Calculated properties

InGaZnO$_4$ (amorphous, low density, 4.75 g/cm³), In atom (neighbours O at 2.04, 2.16 and 2.16 Å; nearest metal Zn at 2.96 Å; 1.96 Å from the defect) with the most spin in its sphere at an O vacancy (charge +1; the missing O was bonded to 2 In and 1 Zn; nearest metals In at 2.0 Å, In at 2.5 Å, Zn at 2.7 Å, Ga at 3.3 Å and In at 3.6 Å) by LAK on r2SCAN geometries (remark: a learned potential made the glass; this form is never the stable one in HSE06) => integrated s spin density within the atom's PAW sphere 0.154 electrons, n$_p$↑ − n$_p$↓ within the atomic PAW sphere 0.098 electrons, d spin density integrated over the atom's PAW sphere -0.006 electrons